rutile titanium dioxide (P42/mnm) by Buckingham (force field) → ΔE vs. anatase -101.1 meV atom⁻¹